First-principles data

PBEsol run on TiAl3-type InPd₃ finished: basal-plane ρe-ph at 300 K = 5.175 uOhm cm, phonon-limited electrical resistivity ρc at 300 K = 3.782 uOhm cm, electron-phonon interaction constant lambda = 0.127, electronic MFP λe (T = 300 K) = 25.34 nm
PBEsol run on Al4P3Sb (R3m) finished: bulk modulus B = 74 GPa
r²SCAN run on rock-salt zirconium(III) nitride, -3% biaxial strain parallel to (001), zero out-of-plane strain finished: (ρλ)_ab = 6.266 10⁻¹⁶ Ω m², c-axis resistivity–mean free path product = 6.649 10⁻¹⁶ Ω m², energy difference ΔE with respect to the unstrained lattice = 50.65 meV/atom, avg. in-plane stress (+ = tension) = -24.52 GPa
HSE06 run on c-elemental silicon, at 6 GPa finished: theoretical energy band gap = 1.07 eV; vs lab value: Si (Fd-3m) at ambient pressure: band gap = 1.17 eV (0 K)